Calculated properties

ordered Hg₀.₅Zn₀.₅S [#156] was studied in PBEsol, where its hole mass (harmonic mean over directions) equals 0.172 m_e, its shear modulus (Hill average) equals 22.30 GPa, its Young's modulus (Hill average) equals 60.16 GPa, its elastic constant C11 equals 90.60 GPa and its elastic constant C12 equals 50.19 GPa.
VSn₂ [#181] was studied in PBE, where its formation energy equals 0.1 eV per atom.